Computed values

PBEsol+DMFT predicts that tetragonal Co8Cu (space group I4/mmm) has a max. long-lived d moment (PM state) of 0.918 μB and a maximum equal-time d-shell moment of 1.660 μB.
RPA@r²SCAN gives hexagonal TaTi5 (space group P6/mmm) a mixing energy relative to Ti and Ta in the P6/mmm structure of 2.854 meV per atom.
DFT-PBEsol gives As replacing O (4-fold site) in orthorhombic CaZrO3 (space group Pnma) (1 in 24) a length of lattice vector a of 5.707 Å, a b-axis length of 8.337 Å, a cell parameter along the c axis of 5.605 Å, a mean dopant–neighbour distance over the 4 closest atoms of 2.661 Å and a change in average atomic volume of 4.531 %.
DFT-PBEsol gives the (100) facet of orthorhombic WRhPt (space group Imm2) (6.8 Å film) a DOS within ~0.2 eV of EF of 1.000 states/eV per atom.
DFT-PBEsol gives the (001) facet of perovskite CaCrO3 (5.2 Å film) (remark: not the ground state) a vacuum work function of 4.26 eV.
mBEEF predicts that orthorhombic Ga2AlN2As (space group Imm2) has a DOS within ~0.4 eV of EF of 0.078 states/eV per atom.
DFT-PBEsol predicts that triclinic IrRh3P8 (space group P1) has an onset of the high-absorption region (α ≥ 10/μm) of 1.389 eV, an optical reflectance for 589 nm light of 47.10 %, a real part of the complex refractive index at 589 nm of 4.995, an absorption index k at 589 nm of 1.352, a real part of the complex refractive index at 193 nm of 1.779 and an absorption index k at 193 nm of 2.361.
OFR2 predicts that orthorhombic Au5Ag3In6Sn2 (space group Pmm2) has a DOS within ~0.4 eV of EF of 0.328 states/eV per atom.